Simulation summary

formula	system	functional	remark	log10 of the uptake selectivity for W(110) over Si₃N₄ (ratio of rates) at 150 °C	log10 of the uptake selectivity for W(110) over Si₃N₄ (ratio of rates) at 250 °C	log10 of the uptake selectivity for W(110) over Si₃N₄ (ratio of rates) at 350 °C
clean W(110) vs. a-Si₃N₄ bearing 4.3 NH₂/nm² and 4.3 NH/nm²	initial uptake of Mo(CO)6 after the inhibitor acetylacetone (enol) (100 Pa; a layer with a one-molecule gap in each cell wherever it stays), precursor at 10 Pa	transition-state theory on optB88-vdW//r²SCAN+rVV10 (no better than guessing on published processes)	r2SCAN+rVV10 missed its lab check on sticking probabilities; first steps on ideal surfaces, not a film's selectivity; one patch of a glass that a learned potential made; the slab has a lower form; this approach missed its lab check on selectivity; uptake on W(110) may be too high	9.2	8.2	7.5